[PBE] oP10-iron tetraboride, (010) face, 5.3 Å film: density of states within about 0.2 eV of the Fermi level = 0.386 states/eV per atom, spin polarisation near the Fermi level = -42.41 %, largest spin moment on one atom = 0.814 μB
[PBE] nickel monoaluminide, film, in (110) orientation,, about 12 Å thick, with Fe for the outermost Al: magnetic moment = 0.60 μB per atom
[PBEsol] WC-type TaC [P-6m2], (11-20) surface, 6.0 Å film: surface energy = 2.84 J/m²; vs observed: TaC (phase not stated): mean surface energy 1.29 J/m² (1373 K)
[AM05] wurtzite zinc telluride, (11-20) face, 12.8 Å film: surface energy = 0.27 J/m²; vs observed: ZnTe (F-43m): surface energy 0.56 J/m² ((110) face, fracture energy, fracture experiments)
[PBEsol] LaNi2SnSi [I4mm] (remark: doubtful: it includes the strain energy of another functional's geometry): formation energy = -0.63 eV per atom
[PBE+D3(BJ)] trigonal Te [P3121]: lattice constant a = 4.311 Å, lattice constant c = 5.975 Å; vs observed: a = 4.456, c = 5.927 Å (hexagonal A8, 293 K)
[PBE0@PBE] orthorhombic magnesium silicon nitride, (010) face, 6.5 Å film: electron affinity = 2.03 eV
[PBEsol] ZrSn2S6, sheet: hole mass (harmonic mean over directions) = 0.332 m_e
[vdW-DF-C09] L11 NiCu [R-3m], (10-10) surface, 5.7 Å film: density of states within about 0.2 eV of the Fermi level = 1.348 states/eV per atom
[MACE-MPA-0 (machine-learned potential)] monoclinic ZrSnHf2Si2O12 [#5]: highest zone-centre vibration of the computed cell = 954.2 cm⁻¹
[r2SCAN] monoclinic Ca2I3Br [#12]: electron effective mass = 0.68 electron masses
[PBEsol] PbGeCl4 [C2/m]: volume = 25.1 Å³ per atom
[PBE] gold, (001) face, 10.4 Å film: density of states within about 0.2 eV of the Fermi level = 0.304 states/eV per atom
[non-SCC DFTB (tight binding)] C [Fd-3m], N substituting for C, 6.25% N: computed widest gap near the Fermi level = 7.588 eV, computed gap between filled and empty levels = 0.000 eV; vs observed: undoped C (diamond, Fd-3m): band gap 5.5 eV (298 K)
[PBE+D3] hexagonal sodium nitride [#191], point defect C_N, 1 in 8 (remark: doubtful: the cell isn't fully relaxed): density of states within about 0.4 eV of the Fermi level = 0.248 states/eV per atom
[PBE] monoclinic NbVO5 [#9], point defect Vac_V×, 28-atom cell, from the pure elements: formation energy = 10.47 eV
[WC] rhombohedral LiVF3 [#161], point defect Ti_V, 12.5% Ti: net spin moment of the cell = 23 μB, largest spin moment on one atom = 2.593 μB
[PBEsol] monoclinic Si5C3 [#8], (010) face, 4.8 Å film: mean distance to the nearest neighbour = 1.802 Å, distance between the film's outermost nuclei = 4.503 Å, shortest distance between two atoms = 1.376 Å
[r2SCAN] zinc-blende magnesium selenide, (110) face, 8.4 Å film: computed band gap = 3.43 eV; vs observed: bulk MgSe (zinc blende, F-43m): band gap 4.05 eV (300 K)
[PBE0@PBE] rhombohedral Cs2ClI [#166], (10-10) face, 10.1 Å film: computed band gap = 4.78 eV
[HSE06] pyrite-type magnesium ditelluride, (111) face, 12.3 Å film: computed band gap = 1.38 eV
[LDA] trigonal Mg3SSe2 [#164], (10-10) face, 6.6 Å film: ionization energy = 4.38 eV
[PBEsol] rhombohedral CdHgSSe [#160], (11-20) face, 6.4 Å film: mean distance to the nearest neighbour = 2.515 Å, distance between the film's outermost nuclei = 4.661 Å, shortest distance between two atoms = 2.467 Å
[PBE] tetragonal LaYAl2O6 [#123]: density = 5.864 g/cm³, mean distance to the nearest neighbour = 2.037 Å, mean distance from La to its 12 nearest neighbours = 2.681 Å, mean distance from Y to its 12 nearest neighbours = 2.647 Å
[PBE] Sc2AlN3 [P-3m1], neutral Sc vacancy (site 3 of 3), 48-atom cell: mean outward shift of the defect site's first shell of neighbours = 0.112 Å, largest shift of a host atom = 0.113 Å
[PW91] rhombohedral metallic lithium [#166]: density of states within about 0.4 eV of the Fermi level = 0.481 states/eV per atom
[LDA] rhombohedral InBP2 [#160] (remark: doubtful): density of states within about 0.4 eV of the Fermi level = 0.098 states/eV per atom
[LDA] 1T-HfS2 [P-3m1], sheet, 4 layers: electron affinity = 5.51 eV
[r2SCAN] monoclinic TaNbAsP [#7], (010) face, 14.5 Å film: ionization energy = 4.03 eV
[PBE] cubic Ir4Al3Ga [#229] (remark: doubtful): density of states within about 0.4 eV of the Fermi level = 0.288 states/eV per atom
[PBEsol] LaSi2TaO8 [I-4m2]: formation energy = -2.91 eV per atom
[EAM (force field)] W6Mo [R-3], (11-20) surface, 11.9 Å film: surface energy = 3.00 J/m²